According to scalar-relativistic LDA, an isolated neutral La–Hg atom pair (lowest electronic state found, spin-unrestricted) (remark: unlike r2SCAN's) has a net unpaired electron count at an internuclear distance of 1 Å of 3.
According to harmonic transition-state theory on RPBE//rev-vdW-DF2, SiBrN(CH₃)₂(ads) → SiN(CH₃)₂(ads) + Br(ads) on TiSi(210) (Si termination, b < c < a setting) has a decadic logarithm of the forward rate coefficient in s⁻¹ at 200 °C of 11.9, a decadic logarithm of the forward rate coefficient in s⁻¹ at 300 °C of 12.1, a decadic logarithm of the forward rate coefficient in s⁻¹ at 400 °C of 12.2 and a log₁₀(k_−1/s⁻¹), reverse step, per site with θ = 1 for each reacting adsorbate, T = 300 °C of 11.0.
According to transition-state theory on r2SCAN+rVV10 (no better than guessing on published processes), the initial uptake of MoOCl4 after the inhibitor butanal (100 Pa; a full layer wherever it stays) on clean Mo(110) compared with amorphous SiO₂ with an OH density of 4.1 nm⁻² (precursor at 10 Pa) (remark: this method missed its lab check on sticking probabilities; first steps on ideal surfaces, not a film's selectivity; one patch of a glass that a learned potential made; the limits are for a further step that takes 1 s or no time; the slab has a lower form; this approach missed its lab check on selectivity; uptake on Mo(110) is rough) has a lower bound on log10 of the ratio of uptake rates, Mo(110) to SiO₂, at 400 °C of -2.7, a lower bound on log10 of the ratio of uptake rates, Mo(110) to SiO₂, at 550 °C of -4.0, an upper limit of log10(R_Mo(110)/R_SiO₂) for uptake at 400 °C of 1.8 and an upper limit of log10(R_Mo(110)/R_SiO₂) for uptake at 550 °C of -2.1.
At the transition-state theory on rev-vdW-DF2//r2SCAN+rVV10 level, the reaction SiMe(NMe2)3 → SiMe(NMe2)2* + NMe2* (SiMe(NMe2)3 = tris(dimethylamino)(methyl)silane) on clean Mo(110) (1.12 nm² cell, gas at 10 Pa) (remark: this method missed its lab check on sticking probabilities; the saddle may be that of another motion) shows a log k_b (base 10, backward reaction, s⁻¹) at 250 °C of -4.2 and a log10 of the reaction probability per surface collision at 250 °C of 0.0.
At the harmonic transition-state theory on rev-vdW-DF2 level, the reaction NH3* + F* → NH2* + HF* on Ru(0001) precovered with 5.9 N per nm² (1.02 nm² cell) (remark: this method missed its lab check on clean surfaces' barriers) shows a common logarithm of the rate constant of the forward reaction in s⁻¹ per site, at 200 °C and unit coverages of 0.3, a common logarithm of the rate constant of the forward reaction in s⁻¹ per site, at 300 °C and unit coverages of 2.5, a common logarithm of the rate constant of the forward reaction in s⁻¹ per site, at 400 °C and unit coverages of 4.0 and a log₁₀(k_−1/s⁻¹), reverse step, per site with θ = 1 for each reacting adsorbate, T = 300 °C of 8.3.
According to HSE06 on r2SCAN geometries, a Zn atom (bonded to 3 O; to 4 O without the defect; 3.30 Å from the defect) at interstitial H (charge -1; as H on metal; nearest metals Ga at 1.7 Å, Zn at 1.8 Å, Zn at 2.1 Å, Zn at 3.3 Å and Ga at 3.7 Å) in amorphous InGaZnO4 of low density (5.53 g/cm³) (remark: such values missed their lab check; a learned potential made the glass; usually not the lowest form at this charge; includes a lasting rearrangement of the glass) has a ⁶⁷Zn quadrupole coupling constant (C_Q) of 51.6 MHz.
At the ωB97M-V//ωB97X-D3(BJ) level, gaseous Ga(Me-amd) (name: (N,N'-dimethylacetamidinato)gallium) (remark: the ion is at best metastable) shows a Ga 4p weight in the excess-electron MO of the rearranged anion of 95 % and an RMS radius of the excess-electron orbital in the rearranged anion of 2.8 angstrom.
According to B2GP-PLYP-D3(BJ)//ωB97X-D3(BJ), the gas-phase dissociative ionization e⁻ + ZrCpF3 → ZrCpF2 + F⁺ + 2 e⁻ (remark: not checked against measurements) has a reaction threshold energy from thermochemistry at 0 K of 23.81 eV.